Computed values

1. MgAg4P2 (P42/mnm): PET-OMAD-S (machine-learned potential) polycrystalline shear modulus in the Voigt-Reuss-Hill approximation 23.87 GPa, Young's modulus (Voigt–Reuss–Hill average) 65.49 GPa, C$_{11}$ 123.2 GPa, C$_{12}$ 68.78 GPa, C$_{13}$ 63.83 GPa, C$_{33}$ 128.0 GPa
2. tilasite (MgCaAsO$_{4}$F): RS-DDH calculated minimum direct energy gap 8.026 eV
3. TiWAl (I4mm): GGA-PBEsol electronic density of states near the Fermi level (within about 0.2 eV) 1.044 states/eV per atom, mean carrier speed at the Fermi energy 2.319 10⁵ m/s, polycrystalline shear modulus in the Voigt-Reuss-Hill approximation 38.19 GPa, Young's modulus (Voigt–Reuss–Hill average) 106.5 GPa, C$_{11}$ 203.8 GPa, C$_{12}$ 202.9 GPa
4. Al$_{3}$Cu$_{3}$NbTi (P4mm, #99): r2SCAN+rVV10+SOC electronic density of states near the Fermi level (within about 0.2 eV) 0.589 states/eV per atom
5. SnCuAg (I4mm, #107): HSEsol calculated bandgap 0.0 eV
6. ordered LuAl$_{0.5}$Ga$_{0.5}$WO$_{6}$ (P-3, #147): GGA-PBEsol (remark: doubtful) hole effective mass (harmonic mean over directions) 2.232 m0
7. MgKRbH$_{4}$ (I4mm, #107): PET-OMAD-S (machine-learned potential) V/N 16 Å³/atom
8. NaScS$_{2}$ (R-3m, #166), at the lattice parameters of ScInS$_{2}$: r2SCAN0 calculated minimum direct energy gap 4.048 eV